First-principles data

Task: estimate the r²SCAN + harmonic transition-state theory result for an unsaturated bond on a Ge atom bonded to three O atoms, close to the interface of GeO2 on Ge(001) (3.7 Å into the amorphous GeO2 from interface 2, total charge 0, reaction: Ge-H + HF → Ge-F + H2) (remark: one path at one site in one model; only H's modes are counted; no tunnelling; not checked against measurements).
Answer: kinetic isotope effect on the forward rate, hydrogen over deuterium (at 125 °C) 3.0, kinetic isotope effect on the forward rate, hydrogen over deuterium (at 400 °C) 2.0, kinetic isotope effect on the reverse rate, hydrogen over deuterium (at 125 °C) 1.7 and kinetic isotope effect on the reverse rate, hydrogen over deuterium (at 400 °C) 1.8

Q: What does r²SCAN + harmonic transition-state theory give for an O dangling bond (backed by one Si) near the interface of SiO2 on the polar faces of 4H-SiC (3.3 Å into the amorphous SiO2 from interface 1, the Si face, (0001), of 4H-SiC against SiO2, total charge 0, reaction: O-H → bare O + H on a nearby anion) (remark: one path at one site in one model; only H's modes are counted, with one too many at the saddle; no tunnelling; not checked against measurements)?
A: The kinetic isotope effect on the forward rate, hydrogen over deuterium (at 125 °C) is 1.8 and the kinetic isotope effect on the forward rate, hydrogen over deuterium (at 400 °C) is 1.4.

Task: estimate the r²SCAN + harmonic transition-state theory result for an As dangling bond with mixed Al/Ga/In back bonds (one of each) near the As-terminated In0.5Ga0.5As(001)/Al2O3 interface (1.0 Å into the In0.5Ga0.5As from interface 2, the lower As-terminated (001) face of In0.5Ga0.5As against Al2O3, total charge +1, reaction: As-H + H in a bond of the channel → bare As + H2) (remark: one path at one site in one model; the bonds that change differ from those named; more than one step, with one saddle converged; only H's modes are counted, with one too many at the saddle; no tunnelling; not checked against measurements).
Answer: kinetic isotope effect on the forward rate, hydrogen over deuterium (at 125 °C) 1.5, kinetic isotope effect on the forward rate, hydrogen over deuterium (at 400 °C) 1.2, kinetic isotope effect on the reverse rate, hydrogen over deuterium (at 125 °C) 1.8 and kinetic isotope effect on the reverse rate, hydrogen over deuterium (at 400 °C) 1.5

Task: estimate the r²SCAN + harmonic transition-state theory result for a •Si≡O_3 centre near the Si(001)/SiO2 interface (model 2) (2.6 Å into the amorphous SiO2 from interface 1, total charge 0, reaction: Si• + HF → Si-F + H) (remark: one path at one site in one model; the released atom ends up bonded, not free; the reactants have a lower arrangement; only H's modes are counted, with one too many at the saddle; no tunnelling; not checked against measurements).
Answer: kinetic isotope effect on the forward rate, hydrogen over deuterium (at 125 °C) 1.2 and kinetic isotope effect on the forward rate, hydrogen over deuterium (at 400 °C) 1.2

Q: What does r²SCAN + harmonic transition-state theory give for an Ga3≡N• dangling bond near the Si3N4/polar GaN interfaces (0.9 Å into the GaN from interface 2, the N face, (000-1), of GaN against Si3N4, total charge 0, reaction: N-H + H′2 → N-H′ + HH′) (remark: one path at one site in one model; only H's modes are counted; no tunnelling; not checked against measurements)?
A: The kinetic isotope effect on the forward rate, hydrogen over deuterium (at 125 °C) is 3.5, the kinetic isotope effect on the forward rate, hydrogen over deuterium (at 400 °C) is 2.7, the kinetic isotope effect on the reverse rate, hydrogen over deuterium (at 125 °C) is 4.0 and the kinetic isotope effect on the reverse rate, hydrogen over deuterium (at 400 °C) is 2.9.

Task: estimate the r²SCAN + harmonic transition-state theory result for an O vacancy near the interface of amorphous Al2O3 on β-Ga2O3(-201) (1.4 Å into the amorphous Al2O3 from interface 1, total charge +1, reaction: H in the O vacancy → the vacancy + H on a nearby anion) (remark: one path at one site in one model; only H's modes are counted; no tunnelling; not checked against measurements).
Answer: kinetic isotope effect on the forward rate, hydrogen over deuterium (at 125 °C) 1.7 and kinetic isotope effect on the forward rate, hydrogen over deuterium (at 400 °C) 1.5

Task: estimate the r²SCAN + harmonic transition-state theory result for an O vacancy near the interface of amorphous Al2O3 on amorphous InGaZn4O7 (2.1 Å into the amorphous Al2O3 from interface 2, total charge +1, reaction: H in the O vacancy → the vacancy + H on a nearby anion) (remark: one path at one site in one model; the reactants have a lower arrangement; only H's modes are counted; no tunnelling; not checked against measurements).
Answer: kinetic isotope effect on the forward rate, hydrogen over deuterium (at 125 °C) 1.8 and kinetic isotope effect on the forward rate, hydrogen over deuterium (at 400 °C) 1.6

Q: What does r²SCAN + harmonic transition-state theory give for a regular Al-O bond near the interface of amorphous Al2O3 on amorphous In3GaZn2O8 (2.8 Å into the amorphous Al2O3 from interface 2, total charge 0, reaction: Al-O + H2O → Al-OH + H-O) (remark: one path at one site in one model; the bonds that change differ from those named; may include a change elsewhere in the stack; only H's modes are counted, with one too many at the saddle; no tunnelling; not checked against measurements)?
A: The kinetic isotope effect on the forward rate, hydrogen over deuterium (at 125 °C) is 2.1 and the kinetic isotope effect on the forward rate, hydrogen over deuterium (at 400 °C) is 1.4.

Q: What does r²SCAN + harmonic transition-state theory give for an N3≡Al• dangling bond near the Si3N4/polar Al0.25Ga0.75N interfaces (0.7 Å into the Al0.25Ga0.75N from interface 1, the metal face, (0001), of Al0.25Ga0.75N against Si3N4, total charge 0, reaction: Al• + H2 → Al-H + H) (remark: one path at one site in one model; the H2 is bound to the site; the released atom ends up bonded, not free; only H's modes are counted; no tunnelling; not checked against measurements)?
A: The kinetic isotope effect on the forward rate, hydrogen over deuterium (at 125 °C) is 1.7, the kinetic isotope effect on the forward rate, hydrogen over deuterium (at 400 °C) is 1.5, the kinetic isotope effect on the reverse rate, hydrogen over deuterium (at 125 °C) is 5.6 and the kinetic isotope effect on the reverse rate, hydrogen over deuterium (at 400 °C) is 2.8.

Q: What does r²SCAN + harmonic transition-state theory give for Si dangling bond back-bonded to two Si and one O near the Al2O3/Si(001) interface (0.6 Å into the Si from interface 1, the upper (001) face of Si against Al2O3, total charge 0, reaction: Si• + HF → Si-F + H) (remark: one path at one site in one model; a route with other bond changes is lower; the released atom ends up bonded, not free; only H's modes are counted; no tunnelling; not checked against measurements)?
A: The kinetic isotope effect on the forward rate, hydrogen over deuterium (at 125 °C) is 4.9, the kinetic isotope effect on the forward rate, hydrogen over deuterium (at 400 °C) is 2.5, the kinetic isotope effect on the reverse rate, hydrogen over deuterium (at 125 °C) is 2.6 and the kinetic isotope effect on the reverse rate, hydrogen over deuterium (at 400 °C) is 1.8.

Task: estimate the r²SCAN + harmonic transition-state theory result for O-vacancy defect near the interface of an amorphous SiO2 film on amorphous InGaZnO4 (3.3 Å into the amorphous InGaZnO4 from interface 1, total charge +2, reaction: H in the O vacancy + H on a nearby anion → the vacancy + H2) (remark: one path at one site in one model; only H's modes are counted; no tunnelling; not checked against measurements).
Answer: kinetic isotope effect on the forward rate, hydrogen over deuterium (at 125 °C) 2.4, kinetic isotope effect on the forward rate, hydrogen over deuterium (at 400 °C) 1.8, kinetic isotope effect on the reverse rate, hydrogen over deuterium (at 125 °C) 2.6 and kinetic isotope effect on the reverse rate, hydrogen over deuterium (at 400 °C) 2.2

Q: What does r²SCAN + harmonic transition-state theory give for intact Al–O bond near the amorphous Al2O3/amorphous InGa3Zn2O8 interface (0.8 Å into the amorphous Al2O3 from interface 2, total charge 0, reaction: Al-O + H2 → Al-H + H-O) (remark: one path at one site in one model; only H's modes are counted, with one too many at the saddle; no tunnelling; not checked against measurements)?
A: The kinetic isotope effect on the forward rate, hydrogen over deuterium (at 125 °C) is 1.5, the kinetic isotope effect on the forward rate, hydrogen over deuterium (at 400 °C) is 1.4, the kinetic isotope effect on the reverse rate, hydrogen over deuterium (at 125 °C) is 1.5 and the kinetic isotope effect on the reverse rate, hydrogen over deuterium (at 400 °C) is 1.2.

Q: What does r²SCAN + harmonic transition-state theory give for Si dangling bond back-bonded to two Si and one O near the HfO2/Si(001) interface (0.4 Å into the Si from interface 1, the upper (001) face of Si against HfO2, total charge 0, reaction: Si• + HF → Si-F + H) (remark: one path at one site in one model; the released atom ends up bonded, not free; an end point may not be fully relaxed; more than one step, with one saddle converged; the reactants have a lower arrangement; only H's modes are counted; no tunnelling; not checked against measurements)?
A: The kinetic isotope effect on the forward rate, hydrogen over deuterium (at 125 °C) is 1.2 and the kinetic isotope effect on the forward rate, hydrogen over deuterium (at 400 °C) is 1.2.

Q: What does r²SCAN + harmonic transition-state theory give for a Ge dangling bond (backed by two Ge and one Si) near the interface of SiO2 on relaxed Si0.25Ge0.75(001) (0.5 Å into the Si0.25Ge0.75 from interface 2, total charge +1, reaction: Ge-H + H on an anion → bare Ge + H2) (remark: one path at one site in one model; only H's modes are counted; no tunnelling; the same calculation in HSE06 missed its lab check)?
A: The kinetic isotope effect on the forward rate, hydrogen over deuterium (at 125 °C) is 4.0, the kinetic isotope effect on the forward rate, hydrogen over deuterium (at 400 °C) is 2.4, the kinetic isotope effect on the reverse rate, hydrogen over deuterium (at 125 °C) is 2.2 and the kinetic isotope effect on the reverse rate, hydrogen over deuterium (at 400 °C) is 2.0.

Task: estimate the r²SCAN + harmonic transition-state theory result for a Si dangling-bond defect (nearest neighbors: two O, one Si) near the Si0.75Ge0.25(110)/SiO2 interface with the Si0.75Ge0.25 epitaxially strained to Si (1.4 Å into the amorphous SiO2 from interface 1, total charge 0, reaction: Si-H → bare Si + H on a nearby anion) (remark: one path at one site in one model; only H's modes are counted; no tunnelling; the same calculation in HSE06 missed its lab check).
Answer: kinetic isotope effect on the forward rate, hydrogen over deuterium (at 125 °C) 2.1, kinetic isotope effect on the forward rate, hydrogen over deuterium (at 400 °C) 1.7, kinetic isotope effect on the reverse rate, hydrogen over deuterium (at 125 °C) 4.3 and kinetic isotope effect on the reverse rate, hydrogen over deuterium (at 400 °C) 2.5

Q: What does r²SCAN+rVV10 + harmonic transition-state theory give for an S vacancy near the interface of amorphous HfO2 on one-layer MoS2 (1.5 Å into the monolayer MoS2 from interface 1, total charge +1, reaction: H in the S vacancy → the vacancy + H on a nearby anion) (remark: one path at one site in one model; only H's modes are counted; no tunnelling; not checked against measurements)?
A: The kinetic isotope effect on the forward rate, hydrogen over deuterium (at 125 °C) is 1.1 and the kinetic isotope effect on the forward rate, hydrogen over deuterium (at 400 °C) is 1.2.